Computed values

Task: estimate the r2SCAN+rVV10 result for Au2 Sb2 Se1 Te1 in Cc, No. 9.
Answer: magnetic moment 0.00 μB per atom

Q: What does HSE give for ZnCoS2 in P-4m2?
A: The calculated least direct gap is 3.40 eV.

Q: What does r²SCAN give for Ge2 Mg1 Ni3 in P6mm, No. 183?
A: The volume is 14.1 Å³ per atom.

Task: estimate the AMSET without the carriers' screening of phonons (r2SCAN's bands fitted to HSE06's, with spin-orbit coupling) result for Hg1 Mg2 Sb4 Zn1 in P2<sub>1</sub>, No. 4 (temperature: 600, bands: hse06, carriers: electrons, doping: 19).
Answer: mobility of electrons at 600 K by AMSET 102 cm²/(V s), mobility of electrons at 600 K by AMSET along the second-best axis 91 cm²/(V s), share of polar phonons in the pure crystal's scattering of electrons at 600 K 95 %, rate at which polar phonons scatter electrons in the pure crystal at 600 K 52.8 per ps, mobility with 10¹⁹ electrons per cm³ at 600 K by AMSET 93 cm²/(V s) and conductivity with 10¹⁹ electrons per cm³ at 600 K by AMSET 150 S/cm

Task: estimate the r2SCAN+U result for Co1 K3 O4 in I-42m, No. 121.
Answer: largest atomic moment 2.36 μB, magnetisation 0.00 T and lead of parallel spins over the best other order -2 meV per magnetic atom

Task: estimate the r2SCAN with the coupling to phonons result for Ga1 N1 Sc3 in Pm-3m, No. 221.
Answer: Sommerfeld coefficient γ in r2SCAN, with any correction for spin-orbit coupling 6.10 mJ/(mol K²)

Task: estimate the HSE result for Hf1 O6 Pb2 Ti1 in R3m, No. 160.
Answer: electronic permittivity 5.64, lowest optical vibration at Γ 35 cm⁻¹ and highest vibration at Γ, with the longitudinal shift 821 cm⁻¹

Task: estimate the a photodiode's simulation (drift-diffusion, with HSE06's gap and AMSET on r2SCAN's bands) result for N2 O21 Y16 in P1, No. 1 (wavelength: 266, thickness: 1000, diameter: 30, bias: 2, gap: HSE06, bands: semilocal).
Answer: photodiode bandwidth 4.16 GHz, quantum efficiency at 266 nm 98 %, bandwidth-efficiency product 4.08 GHz and saturation current density 1006.9 A/cm²

Q: What does AMSET (on r2SCAN's bands) give for ordered CdSe<sub>0.25</sub>S<sub>0.75</sub> in I-42m, No. 121?
A: The mobility of electrons in the photodiode is 323.0 cm²/(V s) and the mobility of holes in the photodiode is 18.7 cm²/(V s).

Q: What does HSE give for Sr10Au5Bi2Sb3 in I4/mmm?
A: The calculated least direct gap is 0.83 eV.

Task: estimate the GGA-PBEsol result for Ca2InN in Cmcm.
Answer: shear modulus 34 GPa and Young's modulus 82 GPa

Task: estimate the HSE result for Ba3 Cd1 Te5 in P6<sub>3</sub>/m, No. 176.
Answer: calculated least direct gap 0.98 eV and calculated band gap with spin-orbit coupling 0.48 eV

Task: estimate the r²SCAN result for BeCo2O4 in P63mc.
Answer: magnetic moment 0.00 μB per atom

Q: What does r²SCAN give for Ag2 Pd3 Zn1 in P4/mmm, No. 123 (spin-orbit: if heavy)?
A: The phonon-limited resistivity at 300 K along the best direction in r2SCAN, with any correction for spin-orbit coupling is 2.55 μΩ cm, the ratio of the highest to the lowest resistivity by direction in r2SCAN, with any correction for spin-orbit coupling is 1.14, the phonon-limited resistivity at 77 K by Ziman's formula in r2SCAN, with any correction for spin-orbit coupling is 0.48 μΩ cm, the rise of the phonon-limited resistivity with temperature at 300 K in r2SCAN, with any correction for spin-orbit coupling is 0.353 % per K, the Drude lifetime of the electrons at 300 K is 44.2 fs and the plasma energy in r2SCAN is 6.45 eV.

Q: What does rev-vdW-DF2 give for Se2 Sn2 Ta1 in P6<sub>3</sub>/mmc, No. 194?
A: The calculated band gap is 0.00 eV.

Task: estimate the r2SCAN+rVV10 result for Cd4 Cl12 K4 Mo1 Te8 W3 in R3, No. 146.
Answer: volume 27.4 Å³ per atom